Simulation summary

Compound; Case; Functional; Remark; E_ads before reaction (negative = bound) [eV]; Reaction energy relative to the separated reactants [eV]
mono-H-terminated Si(111), one H per top-layer Si; "etch step (*Si)2SiF2 + HCl(g) → (*Si)SiClF2 + *SiH (HCl breaking the Si-Si back bond; once the site has reacted with 1 HF), lateral cell area of 1.15 nm²"; rev-vdW-DF2//r2SCAN+rVV10; not checked against measurements; -0.20; -0.58